Simulation summary

Calculations on V_O with added H near the a-HfO₂/a-SiO₂ interface (z = 5.5 Å into amorphous SiO₂, with z = 0 at interface 1) with HISS (remark: one site in one model; a metastable level in HSE06; the passivant doesn't stay bonded at the defect; its depth differs with its charge; the same calculation in HSE06 missed its lab check) yield a Fermi level above the amorphous HfO₂ VBM at which charge states 0 and -1 have equal formation energy of 3.59 eV.